{"formula": "diamond cubic Si", "sg": "Fd-3m", "case": "S on Si's site next to a vacancy of Si, charge -1, spin 1/2, about Cs symmetry, nucleus: Si with 4 Si at 2.37 to 2.43 Å, 2.43 Å from the atom with the most spin, mean of 2 alike", "xc": "HSE06", "remark": "sensitive to the k-mesh; rough, as it's sensitive to the k-mesh; the isotropic part lacks core polarization", "principal ²⁹Si hyperfine value (smallest in size) [MHz]": -54.2, "principal ²⁹Si hyperfine value (middle in size) [MHz]": -56.8, "principal ²⁹Si hyperfine value (largest in size) [MHz]": -73.6}
{"formula": "4H-SiC", "sg": "P63mc", "case": "interstitial Si, 4H polytype, charge +3, spin 1/2, about C3v symmetry, nucleus: Si with 3 C at 1.83 Å and 6 Si at 2.36 to 2.37 Å, part of the defect and with the most spin", "xc": "HSE06", "remark": "this charge is never the stable one; the isotropic part lacks core polarization", "principal ²⁹Si hyperfine value (smallest in size) [MHz]": -1033, "principal ²⁹Si hyperfine value (middle in size) [MHz]": -1033, "principal ²⁹Si hyperfine value (largest in size) [MHz]": -1154}
{"formula": "β-Si3N4", "sg": "P63/m", "case": "interstitial C, charge +3, spin 1/2, about Cs symmetry, nucleus: Si with 4 N at 1.72 to 1.75 Å, 4.32 Å from the atom with the most spin", "xc": "HSE06", "remark": "the isotropic part lacks core polarization", "principal ²⁹Si hyperfine value (smallest in size) [MHz]": -12.4, "principal ²⁹Si hyperfine value (middle in size) [MHz]": -12.4, "principal ²⁹Si hyperfine value (largest in size) [MHz]": -17.2}
{"formula": "α-quartz SiO2", "sg": "P3_221", "case": "Fe in an interstitial position (Fe_i), charge +1, spin 3/2, about C2 symmetry, nucleus: Si with 4 O at 1.60 to 1.65 Å, 3.25 Å from the atom with the most spin, mean of 2 alike", "xc": "HSE06", "remark": "the isotropic part lacks core polarization", "principal ²⁹Si hyperfine value (smallest in size) [MHz]": 0.14, "principal ²⁹Si hyperfine value (middle in size) [MHz]": 0.19, "principal ²⁹Si hyperfine value (largest in size) [MHz]": -1.15}
{"formula": "Si2N2O", "sg": "Cmc2_1", "case": "vacancy-Al pair (V_N–Al_Si), charge -1, spin 1/2, about C1 symmetry, nucleus: Si with 1 O at 1.65 Å and 2 N at 1.74 to 1.76 Å, with the most spin", "xc": "HSE06", "remark": "the isotropic part lacks core polarization", "principal ²⁹Si hyperfine value (smallest in size) [MHz]": -675, "principal ²⁹Si hyperfine value (middle in size) [MHz]": -675, "principal ²⁹Si hyperfine value (largest in size) [MHz]": -786}